First-principles data

La<sub>3</sub>Cu<sub>8</sub>Zn [P3m1] / r2SCAN / Zn 3d electron count per atom (filled states) 10 / normalized first moment of the occupied Zn 3d projected density of states about E<sub>F</sub> -7.36 eV
orthorhombic Tl₂TmF₅ [No. 71] / r2SCAN / F 2p electron count per atom (filled states) 5.6 / centroid of the occupied F 2p PDOS (E<sub>VBM</sub> = 0) -2.89 eV
Ti<sub>2</sub>Co<sub>2</sub>In [Cmmm] / r2SCAN / In 5p electron count per atom (filled states) 2.5 / normalized first moment of the occupied In 5p projected density of states about E<sub>F</sub> -2.88 eV
La<sub>6</sub>Ir<sub>2</sub>Pt [P-31m] / r2SCAN / Pt 5d electron count per atom (filled states) 8.9 / normalized first moment of the occupied Pt 5d projected density of states about E<sub>F</sub> -3.85 eV
C<sub>10</sub>H<sub>10</sub>ClCrNO<sub>3</sub> [P-1] / r²SCAN+rVV10 / N 2p electron count per atom (filled states) 3.4 / centroid of the occupied N 2p PDOS (E<sub>VBM</sub> = 0) -6.39 eV / H 1s electron count per atom (filled states) 0.7 / centroid of the occupied H 1s PDOS (E<sub>VBM</sub> = 0) -5.29 eV / Cr 3d electron count per atom (filled states) 4.0 / centroid of the occupied Cr 3d PDOS (E<sub>VBM</sub> = 0) -3.93 eV
C<sub>7</sub>H<sub>10</sub>B<sub>2</sub>O<sub>5</sub> [P-1] / r²SCAN+rVV10 / O 2p electron count per atom (filled states) 4.8 / centroid of the occupied O 2p PDOS (E<sub>VBM</sub> = 0) -4.27 eV
Na<sub>2</sub>CeBiS<sub>4</sub> [P2/m] / r2SCAN / Ce 5d electron count per atom (filled states) 1.7 / Ce 4f electron count per atom (filled states) 1.2 / centroid of the occupied Ce 4f PDOS (E<sub>VBM</sub> = 0) -0.34 eV / Bi 6s electron count per atom (filled states) 2.0 / centroid of the occupied Bi 6s PDOS (E<sub>VBM</sub> = 0) -11.16 eV / Bi 6p electron count per atom (filled states) 2.1
C15H17NO5S2 [P21] / r²SCAN+rVV10 / N 2p electron count per atom (filled states) 3.7 / centroid of the occupied N 2p PDOS (E<sub>VBM</sub> = 0) -5.61 eV / S 3p electron count per atom (filled states) 3.3 / centroid of the occupied S 3p PDOS (E<sub>VBM</sub> = 0) -3.20 eV